Relaxed structures from a DFT study of Cu on Y's site in Y2O3 (Ia-3)

They can include metastable forms and reference structures, such as a clean host or a free molecule. Learned potentials proposed many of the starting structures, and made any amorphous part.

A periodic cell (CuO96Y63, charge -2), relaxed in HSE06:
160
Lattice="0 -10.6089 -10.6089 -10.6089 10.6089 0 10.6089 0 -10.6089" pbc="T T T"
O 6.789 -6.682 -20.172
O 9.521 -9.111 -19.812
O 1.386 -1.043 -19.693
Y 7.604 -5.303 -18.565
Y -2.308 0 -18.568
Y 5.301 -2.641 -18.224
Y -0.007 2.654 -18.228
O 9.227 -6.343 -17.403
O 3.924 -4.251 -17.41
O 1.384 1.055 -17.403
O 6.345 -6.793 -17.298
O 1.04 -3.811 -17.29
O -1.031 -1.485 -17.286
O 6.793 -3.918 -16.962
O 3.813 -1.374 -16.959
O -1.48 1.386 -16.947
Y 7.953 -7.608 -15.911
Y 0.012 -5.327 -15.895
Y 5.298 -5.306 -15.913
Y 2.649 -2.999 -15.92
Y -2.647 -2.3 -15.917
Y 0 0.005 -15.92
Y 2.65 2.303 -15.918
O 3.802 -6.653 -14.87
O -1.481 -3.91 -14.867
O 9.116 -3.927 -14.874
O 1.495 -1.375 -14.871
O -3.777 1.373 -14.869
O 4 -9.493 -14.504
O 4.262 -3.799 -14.538
O -4.239 -1.502 -14.531
O 6.342 -1.491 -14.538
O 1.047 1.491 -14.53
O -1.041 3.812 -14.532
O 6.682 -6.346 -14.441
O 1.387 -4.246 -14.425
O -1.37 -1.037 -14.423
O 3.922 1.039 -14.425
Y 5.279 -7.977 -13.617
Y 0 -2.652 -13.615
Y -2.299 -5.306 -13.255
Y 3.005 -5.302 -13.257
Y -3 -0.002 -13.264
Y 2.302 0 -13.262
Y 7.602 -0.001 -13.259
Y -2.308 5.302 -13.265
Y 0.043 -8.005 -12.892
Y -5.316 -2.652 -12.924
Y 5.305 -2.654 -12.913
Y -0.003 2.651 -12.91
O 1.387 -6.293 -12.098
O -3.928 -4.261 -12.085
O 6.672 -4.266 -12.105
O -6.661 -1.074 -12.102
O 3.921 -1.042 -12.104
O -1.374 1.036 -12.097
O 1.381 4.253 -12.103
O 4.264 -6.783 -11.987
O -1.047 -3.799 -11.987
O 1.046 -1.488 -11.993
O -4.25 1.49 -11.993
O 6.331 1.487 -11.989
O 4.259 3.809 -11.989
O -1.084 6.748 -12.003
O -3.813 -1.379 -11.651
O 6.789 -1.387 -11.655
O 1.49 1.38 -11.656
O -1.488 3.908 -11.655
O -1.498 -6.673 -11.634
O 3.82 -3.915 -11.647
O 1.294 -9.061 -11.401
Y 2.626 -7.604 -10.606
Y -0.002 -5.303 -10.609
Y -2.659 -2.995 -10.608
Y -7.993 -2.287 -10.646
Y 2.652 -2.302 -10.606
Y -5.339 0.011 -10.643
Y 0.002 -0.001 -10.603
Y 5.304 -0.001 -10.608
Y -2.652 2.292 -10.608
Y 7.964 2.302 -10.609
Y 2.649 3.001 -10.607
Y -5.308 5.299 -10.608
Y 0.003 5.313 -10.617
Y -2.643 7.605 -10.611
O 1.492 -3.91 -9.559
O -1.484 -1.378 -9.566
O -6.78 1.396 -9.554
O 3.807 1.376 -9.582
O -3.807 3.92 -9.567
O 1.494 6.673 -9.555
O -1.528 9.213 -9.527
O 1.036 -6.748 -9.198
O -4.266 -3.813 -9.226
O -6.345 -1.473 -9.231
O 4.266 -1.5 -9.236
O -1.034 1.488 -9.228
O 1.039 3.806 -9.234
O -4.25 6.787 -9.229
O -1.385 -4.247 -9.11
O 1.383 -1.045 -9.127
O -3.921 1.04 -9.126
O 6.67 1.04 -9.121
O -6.672 4.276 -9.094
O 3.919 4.256 -9.121
O -1.376 6.337 -9.125
Y 0 -2.641 -8.292
Y -5.298 2.649 -8.309
Y 5.296 2.644 -8.304
Y 0.004 7.966 -8.315
Y -7.607 0.005 -7.973
Y -2.99 5.297 -7.957
Y 2.299 5.302 -7.953
Y 2.303 -5.296 -7.95
Y -2.296 0.005 -7.945
Y 3.008 -0.001 -7.947
Y 0.019 2.641 -7.587
Y -5.293 7.957 -7.607
O -3.927 -1.039 -6.794
O 1.389 1.021 -6.808
O -1.371 4.261 -6.788
O -6.672 6.345 -6.792
O -3.916 9.549 -6.798
O 1.049 -3.812 -6.679
O -1.051 -1.485 -6.682
O -6.344 1.497 -6.68
O 4.269 1.467 -6.72
O -4.243 3.805 -6.685
O 3.824 -1.398 -6.368
O -1.503 1.387 -6.359
O 1.499 3.933 -6.364
O -9.118 3.927 -6.337
O -3.802 6.675 -6.349
Y 0.002 -5.294 -5.297
Y -2.636 -2.299 -5.303
Y -5.303 0 -5.308
Y 5.273 0.004 -5.276
Y -2.632 3.003 -5.289
Y -5.297 5.291 -5.311
Y -7.937 7.609 -5.287
Y 0.033 0.047 -5.23
Y 2.639 2.268 -5.236
O 1.477 -1.403 -4.313
O -3.819 1.381 -4.26
O -6.794 3.911 -4.263
O 0.866 1.71 -4.081
O -1.089 3.869 -3.905
O -6.323 6.752 -3.928
O -1.39 -1.047 -3.802
O -3.936 4.259 -3.804
O -9.22 6.337 -3.808
Y 0.025 -2.621 -2.974
Y -5.306 2.65 -3.002
Cu -7.869 9.747 -2.963
Y -7.604 5.302 -2.654
O -1.424 1.035 -1.496
O -9.74 8.923 -1.209
O -6.804 6.67 -1.045
Y 0.02 -0.005 -0.044
Y -5.309 5.308 0

A periodic cell (CuO96Y63, charge -1, net moment 1 μB), relaxed in HSE06:
160
Lattice="0 -10.6089 -10.6089 -10.6089 10.6089 0 10.6089 0 -10.6089" pbc="T T T"
O 6.804 -6.693 -20.191
O 9.578 -9.127 -19.843
O 1.388 -1.051 -19.731
Y 7.604 -5.3 -18.564
Y -2.304 -0.005 -18.581
Y 5.312 -2.646 -18.207
Y -0.003 2.656 -18.212
O 9.228 -6.34 -17.397
O 3.932 -4.263 -17.401
O 1.376 1.047 -17.405
O 6.351 -6.796 -17.3
O 1.053 -3.817 -17.291
O -1.045 -1.492 -17.294
O 6.805 -3.92 -16.966
O 3.797 -1.389 -16.973
O -1.495 1.381 -16.965
Y 7.955 -7.602 -15.917
Y 5.312 -5.288 -15.901
Y 2.666 -3.007 -15.901
Y -2.655 -2.305 -15.918
Y -0.001 -0.001 -15.918
Y 5.318 -0.04 -15.855
Y 2.659 2.304 -15.912
O 3.824 -6.701 -14.87
O -1.494 -3.924 -14.872
O 9.106 -3.872 -14.852
O 1.484 -1.383 -14.87
O -3.811 1.379 -14.873
O 6.166 -1.675 -14.668
O 4.218 -3.869 -14.52
O -4.262 -1.493 -14.536
O 1.034 1.492 -14.538
O -1.042 3.83 -14.534
O 3.928 -9.576 -14.428
O 6.694 -6.355 -14.428
O 1.366 -4.267 -14.414
O -1.384 -1.044 -14.428
O 3.916 1.053 -14.414
Y 5.304 -7.956 -13.614
Y -0.002 -2.654 -13.612
Y -2.299 -5.309 -13.263
Y 3.005 -5.305 -13.257
Y -3.003 0 -13.265
Y 2.294 -0.001 -13.261
Y -2.301 5.313 -13.254
Y 0.013 -7.952 -12.915
Y -5.304 -2.655 -12.913
Y 5.335 -2.626 -12.899
Y 0 2.655 -12.914
O 1.38 -6.349 -12.081
O -3.92 -4.26 -12.105
O 6.69 -4.319 -12.093
O -6.685 -1.048 -12.105
O 3.892 -1.034 -12.108
O -1.384 1.045 -12.107
O 6.5 1.438 -12.099
O 1.389 4.256 -12.104
O 4.257 -6.809 -11.985
O -1.046 -3.815 -11.988
O 1.029 -1.49 -11.99
O -4.26 1.486 -11.995
O 4.287 3.783 -11.994
O -1.037 6.796 -11.987
O 1.5 -9.232 -11.651
O -1.481 -6.683 -11.656
O -3.813 -1.383 -11.656
O 1.48 1.383 -11.654
O -1.482 3.923 -11.652
O 3.802 -3.934 -11.636
O 6.638 -1.547 -11.455
Y 5.354 -0.027 -10.678
Y 2.651 -7.61 -10.6
Y 0.003 -5.298 -10.602
Y 5.3 -5.307 -10.606
Y -2.653 -3.002 -10.607
Y -7.952 -2.305 -10.61
Y 2.658 -2.299 -10.609
Y -5.305 0 -10.609
Y -0.004 0 -10.61
Y 10.6 -0.019 -10.621
Y -2.655 2.305 -10.61
Y 7.978 2.28 -10.637
Y 2.662 2.994 -10.612
Y 0.005 5.31 -10.61
Y -2.675 7.596 -10.6
O -1.496 -1.379 -9.56
O -6.79 1.377 -9.565
O 3.82 1.389 -9.572
O -3.815 3.911 -9.557
O 1.499 6.684 -9.566
O -1.475 9.216 -9.553
O 1.483 -3.916 -9.549
O 1.039 -6.789 -9.218
O -4.262 -3.817 -9.234
O -6.341 -1.493 -9.235
O 4.244 -1.484 -9.222
O -1.043 1.497 -9.239
O 1.056 3.817 -9.233
O -4.271 6.756 -9.198
O -1.382 -4.253 -9.115
O 1.371 -1.036 -9.119
O -3.923 1.043 -9.128
O 6.697 1.049 -9.149
O -6.692 4.251 -9.103
O 3.933 4.263 -9.126
O -1.366 6.328 -9.098
Y -0.008 -2.637 -8.288
Y -5.307 2.642 -8.295
Y 5.316 2.643 -8.324
Y 0.005 7.952 -8.304
Y -2.306 0.004 -7.952
Y 3.006 0.007 -7.973
Y -3.004 5.297 -7.951
Y 2.315 5.306 -7.957
Y 2.299 -5.299 -7.947
Y -7.603 -0.004 -7.948
Y 0.006 2.658 -7.617
Y -5.315 7.957 -7.616
O -3.927 -1.024 -6.812
O 1.379 1.056 -6.796
O -1.375 4.261 -6.79
O -6.697 6.356 -6.782
O -3.925 9.564 -6.803
O 1.04 -3.804 -6.674
O -1.043 -1.464 -6.663
O -6.358 1.488 -6.68
O 4.272 1.487 -6.694
O -4.263 3.814 -6.678
O -1.488 1.406 -6.377
O 1.498 3.929 -6.352
O 3.806 -1.375 -6.339
O -9.128 3.935 -6.334
O -3.82 6.686 -6.339
Y -0.01 -5.277 -5.292
Y -0.047 0.041 -5.282
Y 5.305 -0.001 -5.312
Y 2.66 2.302 -5.315
Y -2.649 2.995 -5.305
Y -5.309 5.304 -5.301
Y 0.003 5.305 -5.307
Y -7.976 7.625 -5.29
Y -2.709 -2.245 -5.246
O 1.437 -1.363 -4.256
O -3.784 1.352 -4.296
O -6.789 3.924 -4.261
O 1.064 1.512 -3.923
O -1.038 3.816 -3.925
O -6.358 6.799 -3.922
O -1.493 -0.866 -3.765
O -3.918 4.253 -3.815
O -9.248 6.378 -3.791
Y -0.065 -2.588 -2.988
Y -5.265 2.61 -3.011
Cu -2.722 0.468 -2.774
Y 2.3 0.006 -2.655
Y -7.61 5.3 -2.658
O -1.34 1.038 -1.502
O -9.558 9.119 -1.382
O -6.79 6.674 -1.047
Y -5.294 5.294 -0.007

A periodic cell (CuO96Y63, net moment 2 μB), relaxed in HSE06:
160
Lattice="0 -10.6089 -10.6089 -10.6089 10.6089 0 10.6089 0 -10.6089" pbc="T T T"
O 6.811 -6.699 -20.174
O 9.684 -9.218 -19.898
O 1.321 -0.925 -19.826
Y 7.61 -5.308 -18.57
Y -2.244 -0.019 -18.616
Y 5.29 -2.648 -18.225
Y 0.025 2.63 -18.239
O 9.237 -6.36 -17.418
O 3.922 -4.256 -17.403
O 1.388 1.045 -17.386
O 6.353 -6.794 -17.296
O 1.043 -3.798 -17.308
O -1.036 -1.491 -17.326
O 6.788 -3.923 -16.964
O 3.8 -1.372 -16.968
O -1.484 1.378 -17
Y 7.961 -7.616 -15.928
Y 5.304 -5.305 -15.914
Y 2.648 -2.999 -15.917
Y -2.652 -2.3 -15.928
Y 0.001 0 -15.917
Y 2.657 2.305 -15.907
O 3.815 -6.687 -14.865
O -1.493 -3.928 -14.871
O 9.116 -3.92 -14.867
O 1.484 -1.381 -14.869
O -3.811 1.377 -14.872
O 4.254 -3.821 -14.532
O -4.262 -1.493 -14.536
O 6.351 -1.493 -14.529
O 1.042 1.487 -14.53
O -1.044 3.81 -14.538
O 3.91 -9.565 -14.407
O 6.686 -6.355 -14.43
O 1.377 -4.263 -14.42
O -1.383 -1.044 -14.436
O 3.929 1.044 -14.418
Y 5.301 -7.961 -13.608
Y -0.004 -2.655 -13.613
Y -2.3 -5.319 -13.261
Y 2.993 -5.319 -13.257
Y -3.004 -0.004 -13.264
Y 2.301 -0.001 -13.261
Y -2.305 5.298 -13.266
Y 7.63 -0.026 -13.239
Y -0.019 -8.006 -12.853
Y -5.319 -2.652 -12.909
Y 5.297 -2.658 -12.914
Y 0.001 2.652 -12.91
O 1.378 -6.391 -12.093
O -3.928 -4.262 -12.102
O 6.689 -4.258 -12.102
O -6.717 -1.036 -12.1
O 3.921 -1.042 -12.096
O -1.381 1.041 -12.1
O 1.381 4.26 -12.093
O 4.249 -6.809 -11.981
O -1.044 -3.827 -11.992
O 1.041 -1.491 -11.99
O -4.26 1.484 -11.99
O 6.391 1.484 -11.987
O 4.263 3.811 -11.986
O -1.045 6.777 -11.997
O 3.81 -3.929 -11.653
O -3.827 -1.383 -11.653
O 6.777 -1.388 -11.654
O -1.487 3.921 -11.651
O -1.491 -6.717 -11.645
O 1.491 1.381 -11.65
O 1.391 -9.288 -11.534
Y 2.63 -7.63 -10.583
Y 0 -5.308 -10.608
Y 5.304 -5.304 -10.609
Y -2.655 -3.004 -10.613
Y 2.652 -2.301 -10.608
Y -8.007 -2.244 -10.628
Y -5.308 0.001 -10.609
Y 0 0 -10.609
Y 5.308 -0.001 -10.609
Y 8.007 2.244 -10.59
Y -2.652 2.301 -10.61
Y 2.655 3.004 -10.604
Y 0 5.308 -10.61
Y -2.63 7.63 -10.635
O -1.391 9.288 -9.684
O 1.487 -3.921 -9.567
O -1.491 -1.381 -9.568
O -6.777 1.388 -9.564
O 3.827 1.383 -9.565
O -3.81 3.929 -9.565
O 1.491 6.717 -9.573
O 1.045 -6.777 -9.221
O -4.263 -3.811 -9.232
O -6.391 -1.484 -9.231
O 4.26 -1.484 -9.228
O -1.041 1.491 -9.228
O 1.044 3.827 -9.226
O -4.25 6.809 -9.237
O -1.381 -4.26 -9.125
O 1.381 -1.041 -9.117
O -3.921 1.042 -9.122
O 6.717 1.036 -9.118
O -6.689 4.258 -9.116
O 3.928 4.262 -9.115
O -1.378 6.391 -9.125
Y 0.019 8.007 -8.365
Y -0.001 -2.652 -8.308
Y -5.297 2.658 -8.304
Y 5.319 2.652 -8.309
Y 2.305 -5.298 -7.951
Y -7.63 0.026 -7.979
Y -2.301 0.001 -7.957
Y 3.004 0.004 -7.954
Y -2.993 5.319 -7.961
Y 2.3 5.319 -7.957
Y 0.004 2.655 -7.605
Y -5.301 7.961 -7.61
O -3.929 -1.044 -6.799
O 1.383 1.044 -6.782
O -1.377 4.263 -6.798
O -6.686 6.355 -6.788
O -3.91 9.565 -6.811
O 1.044 -3.81 -6.68
O -1.042 -1.487 -6.687
O -6.35 1.493 -6.689
O 4.262 1.493 -6.681
O -4.254 3.821 -6.686
O -9.116 3.92 -6.35
O -3.815 6.687 -6.353
O 3.811 -1.377 -6.346
O -1.484 1.381 -6.349
O 1.493 3.928 -6.347
Y 0 -5.304 -5.304
Y -2.657 -2.305 -5.311
Y -5.305 0 -5.304
Y -0.001 0 -5.301
Y 5.304 0 -5.304
Y 2.652 2.3 -5.29
Y -2.648 2.999 -5.301
Y -5.304 5.305 -5.304
Y 0 5.304 -5.305
Y -7.961 7.616 -5.29
O -6.788 3.923 -4.254
O 1.484 -1.378 -4.218
O -3.8 1.372 -4.25
O 1.036 1.491 -3.892
O -1.043 3.798 -3.91
O -6.353 6.794 -3.922
O -1.388 -1.045 -3.832
O -3.922 4.256 -3.815
O -9.237 6.36 -3.8
Y -0.025 -2.63 -2.978
Y -5.29 2.648 -2.993
Y 2.244 0.019 -2.602
Y -7.61 5.308 -2.648
O -1.321 0.925 -1.391
O -9.684 9.218 -1.32
O -6.811 6.699 -1.043
Cu 0 0 -0.001
Y -5.304 5.304 0

A periodic cell (CuO96Y63, charge +2, net moment 2 μB), relaxed in HSE06:
160
Lattice="0 -10.6089 -10.6089 -10.6089 10.6089 0 10.6089 0 -10.6089" pbc="T T T"
Y 5.304 -5.304 -21.211
O 6.786 -6.691 -20.159
O 9.588 -9.15 -19.857
O 1.369 -1.044 -19.796
Y 7.601 -5.307 -18.554
Y -2.316 -0.009 -18.543
Y 5.297 -2.655 -18.22
Y -0.002 2.653 -18.209
O 9.217 -6.355 -17.39
O 3.927 -4.274 -17.391
O 1.375 1.043 -17.411
O 6.345 -6.804 -17.277
O 1.051 -3.831 -17.291
O -1.04 -1.494 -17.301
O 3.8 -1.383 -16.979
O -1.508 1.374 -16.951
O 6.776 -3.937 -16.941
Y 7.94 -7.626 -15.903
Y 0.024 -5.313 -15.914
Y 5.299 -5.325 -15.91
Y 10.601 -5.301 -15.913
Y 2.658 -3.007 -15.908
Y -2.637 -2.32 -15.917
Y 0.005 -0.006 -15.907
Y 5.291 0.002 -15.921
Y 2.651 2.31 -15.91
O -1.478 -3.946 -14.87
O 9.13 -3.906 -14.862
O 1.491 -1.389 -14.87
O -3.924 1.366 -14.853
O 3.824 -6.795 -14.836
O 4.256 -3.858 -14.524
O -4.238 -1.516 -14.532
O 6.338 -1.492 -14.537
O 1.042 1.491 -14.538
O -1.056 3.823 -14.534
O 3.612 -9.967 -14.4
O 6.673 -6.375 -14.376
O 1.388 -4.281 -14.411
O -1.381 -1.049 -14.422
O 3.922 1.051 -14.429
Y 5.313 -7.954 -13.566
Y 0.006 -2.654 -13.605
Y -2.322 -5.276 -13.257
Y 3.002 -5.32 -13.252
Y -3.003 -0.002 -13.261
Y 2.305 0.002 -13.264
Y 7.592 0.001 -13.272
Y -2.294 5.315 -13.264
Y -5.279 -2.66 -12.927
Y 5.302 -2.656 -12.916
Y 0.008 2.66 -12.92
Y -0.101 -7.881 -12.836
O -6.706 -0.918 -12.156
O 1.375 -6.383 -12.055
O -3.923 -4.247 -12.106
O 6.709 -4.248 -12.098
O 3.926 -1.05 -12.106
O -1.384 1.061 -12.11
O 1.39 4.274 -12.11
O 4.285 -6.777 -11.966
O -1.05 -3.811 -11.979
O 1.044 -1.488 -11.993
O -4.246 1.509 -11.982
O 6.346 1.491 -11.99
O 4.263 3.835 -11.993
O -0.98 6.882 -11.987
O 3.816 -3.935 -11.656
O -3.851 -1.366 -11.651
O 6.798 -1.378 -11.657
O 1.492 1.387 -11.657
O -1.477 3.96 -11.655
O -1.523 -6.667 -11.636
O 1.416 -9.123 -11.516
Y -0.011 -5.28 -10.577
Y -2.662 -2.988 -10.599
Y -7.915 -2.286 -10.603
Y 2.651 -2.308 -10.62
Y 0.001 0.006 -10.622
Y 5.298 -0.008 -10.614
Y 10.534 -0.04 -10.592
Y -5.297 0.059 -10.604
Y -2.631 2.33 -10.611
Y 7.92 2.296 -10.59
Y 2.659 3.002 -10.615
Y -5.267 5.331 -10.603
Y 0.026 5.32 -10.616
Y -2.649 7.613 -10.611
Y 2.733 -7.512 -10.529
O 1.484 -3.923 -9.558
O -1.496 -1.374 -9.569
O -6.797 1.416 -9.564
O 3.818 1.381 -9.552
O -3.801 3.936 -9.555
O 1.52 6.71 -9.575
O -1.487 9.224 -9.568
O -6.341 -1.469 -9.258
O 1.052 -6.781 -9.207
O -4.264 -3.815 -9.225
O 4.261 -1.499 -9.242
O -1.046 1.494 -9.233
O 1.05 3.828 -9.234
O -4.236 6.8 -9.229
O -1.39 -4.253 -9.108
O 1.378 -1.043 -9.127
O 6.688 1.04 -9.113
O -3.928 1.063 -9.124
O -6.661 4.301 -9.09
O 3.931 4.258 -9.118
O -1.359 6.355 -9.121
Y -0.001 -2.644 -8.315
Y 5.303 2.645 -8.293
Y -5.283 2.669 -8.283
Y 0.012 7.945 -8.297
Y -7.618 0.016 -7.962
Y -2.322 0.001 -7.979
Y 2.998 -0.019 -7.978
Y -2.973 5.308 -7.951
Y 2.317 5.301 -7.962
Y 2.295 -5.284 -7.929
Y 0.005 2.652 -7.624
Y -5.297 7.943 -7.624
O -3.931 -1.052 -6.803
O 1.377 1.028 -6.795
O -1.361 4.251 -6.782
O -6.687 6.35 -6.775
O -3.933 9.549 -6.784
O 1.046 -3.788 -6.673
O -1.053 -1.495 -6.689
O -6.355 1.49 -6.694
O -4.243 3.814 -6.677
O 4.273 1.467 -6.646
O 3.807 -1.41 -6.389
O -1.49 1.372 -6.36
O -3.808 6.678 -6.354
O -9.132 3.932 -6.339
O 1.522 3.893 -6.346
Y -0.053 -0.033 -5.37
Y 2.673 2.264 -5.351
Y -2.68 -2.311 -5.307
Y -2.656 2.99 -5.309
Y -5.292 5.304 -5.303
Y -7.928 7.609 -5.322
Y -5.341 10.522 -5.295
O -3.82 1.379 -4.268
O -6.793 3.936 -4.26
O 1.541 -1.224 -4.231
O 0.825 1.732 -4.047
O -1.016 3.776 -3.911
O -6.341 6.811 -3.93
O -1.38 -1.038 -3.833
O -3.907 4.259 -3.815
O -9.222 6.41 -3.823
Y 0.003 -2.627 -3.032
Y -5.309 2.658 -3.002
Cu -8.025 10.015 -2.796
Y -7.604 5.319 -2.656
O -9.281 9.245 -1.594
O -1.386 1.042 -1.478
O -6.773 6.726 -1.056

A periodic cell (CuO96Y63, charge +1, net moment 1 μB), relaxed in HSE06:
160
Lattice="0 -10.6089 -10.6089 -10.6089 10.6089 0 10.6089 0 -10.6089" pbc="T T T"
Y 5.312 -5.313 -21.215
O 6.784 -6.695 -20.154
O 9.562 -9.135 -19.833
O 1.398 -1.053 -19.794
Y 7.601 -5.309 -18.555
Y -2.3 -0.014 -18.571
Y 5.3 -2.657 -18.219
Y -0.009 2.656 -18.214
O 9.211 -6.355 -17.386
O 3.927 -4.276 -17.397
O 1.376 1.044 -17.416
O 6.342 -6.807 -17.277
O 1.052 -3.829 -17.303
O -1.033 -1.495 -17.305
O 3.808 -1.383 -16.979
O 6.777 -3.938 -16.942
O -1.509 1.371 -16.943
Y 7.936 -7.632 -15.902
Y 0.025 -5.32 -15.908
Y 5.295 -5.327 -15.908
Y 10.601 -5.304 -15.915
Y 2.654 -3.007 -15.917
Y -2.632 -2.32 -15.925
Y 0.004 -0.003 -15.916
Y 2.651 2.31 -15.916
O -1.474 -3.944 -14.872
O 9.124 -3.914 -14.866
O 1.493 -1.384 -14.874
O -3.926 1.361 -14.855
O 3.818 -6.792 -14.846
O 4.262 -3.849 -14.533
O -4.235 -1.52 -14.536
O 6.34 -1.494 -14.539
O 1.043 1.493 -14.54
O -1.06 3.818 -14.534
O 3.617 -9.962 -14.397
O 6.665 -6.381 -14.377
O 1.393 -4.265 -14.43
O -1.38 -1.047 -14.426
O 3.923 1.049 -14.43
Y 5.292 -7.963 -13.566
Y 0.007 -2.656 -13.611
Y -2.296 -5.298 -13.252
Y -3.005 -0.005 -13.265
Y 2.304 0.002 -13.268
Y 7.596 0.004 -13.261
Y -2.303 5.312 -13.261
Y 3.001 -5.311 -13.247
Y -5.271 -2.669 -12.928
Y 5.304 -2.657 -12.915
Y 0.006 2.659 -12.922
Y -0.026 -7.911 -12.757
O -6.689 -0.945 -12.158
O 1.379 -6.27 -12.059
O -3.914 -4.258 -12.104
O 6.703 -4.252 -12.099
O 3.921 -1.047 -12.108
O -1.385 1.057 -12.113
O 1.389 4.271 -12.114
O 4.268 -6.789 -11.979
O -1.053 -3.798 -11.981
O 1.042 -1.486 -11.996
O -4.247 1.506 -11.988
O 6.333 1.49 -11.989
O 4.261 3.828 -11.995
O -0.99 6.866 -11.995
O 3.819 -3.924 -11.656
O -3.844 -1.37 -11.655
O 6.787 -1.38 -11.656
O 1.49 1.387 -11.659
O -1.479 3.953 -11.657
O -1.514 -6.665 -11.612
O 1.332 -9.058 -11.468
Y 0.036 -10.547 -10.634
Y 2.636 -7.584 -10.583
Y -0.004 -5.268 -10.575
Y -2.661 -2.989 -10.6
Y -7.903 -2.297 -10.607
Y 2.65 -2.304 -10.619
Y -0.001 0.005 -10.623
Y 5.296 -0.005 -10.615
Y -5.306 0.06 -10.607
Y -2.638 2.326 -10.613
Y 7.932 2.288 -10.589
Y 2.657 3.002 -10.616
Y -5.295 5.312 -10.602
Y 0.02 5.319 -10.619
Y -2.643 7.624 -10.609
O -1.496 -1.369 -9.568
O 3.81 1.381 -9.551
O -3.805 3.932 -9.562
O 1.519 6.701 -9.587
O -1.469 9.227 -9.577
O 1.487 -3.903 -9.547
O -6.783 1.404 -9.55
O -6.324 -1.475 -9.257
O 1.029 -6.752 -9.19
O -4.265 -3.821 -9.226
O 4.257 -1.498 -9.241
O -1.045 1.496 -9.236
O 1.048 3.824 -9.237
O -4.24 6.796 -9.232
O -1.394 -4.237 -9.096
O 1.376 -1.033 -9.128
O 6.677 1.034 -9.113
O -3.923 1.061 -9.13
O -6.673 4.291 -9.091
O 3.929 4.255 -9.121
O -1.36 6.351 -9.129
Y 0 -2.64 -8.307
Y 5.303 2.642 -8.294
Y -5.302 2.673 -8.296
Y 0.014 7.963 -8.323
Y -7.611 0.014 -7.969
Y -2.322 0.005 -7.978
Y 2.997 -0.018 -7.974
Y -2.976 5.303 -7.959
Y 2.311 5.303 -7.965
Y 2.3 -5.295 -7.944
Y 0.005 2.651 -7.623
Y -5.295 7.941 -7.627
O -3.927 -1.052 -6.802
O 1.374 1.025 -6.791
O -1.359 4.25 -6.79
O -6.684 6.351 -6.773
O -3.932 9.546 -6.788
O 1.044 -3.787 -6.67
O -1.052 -1.488 -6.683
O -6.352 1.492 -6.687
O -4.24 3.814 -6.678
O 4.269 1.466 -6.645
O 3.806 -1.412 -6.39
O -1.492 1.373 -6.363
O 1.524 3.89 -6.354
O -3.804 6.676 -6.357
O -9.129 3.932 -6.334
Y -0.056 -0.025 -5.354
Y -2.678 -2.312 -5.304
Y -5.313 0.003 -5.311
Y 2.665 2.262 -5.343
Y -2.642 2.995 -5.298
Y -5.287 5.301 -5.307
Y -7.929 7.606 -5.323
Y -5.341 10.52 -5.296
O -3.817 1.379 -4.267
O -6.79 3.934 -4.261
O 1.539 -1.225 -4.234
O 0.805 1.755 -4.044
O -1.007 3.783 -3.912
O -6.34 6.806 -3.93
O -1.381 -1.045 -3.829
O -3.905 4.26 -3.811
O -9.221 6.399 -3.827
Y 0.007 -2.634 -3.031
Y -5.305 2.655 -3.005
Cu -8.025 10.011 -2.784
Y -7.601 5.317 -2.658
O -9.251 9.163 -1.616
O -1.415 1.033 -1.473
O -6.76 6.71 -1.057
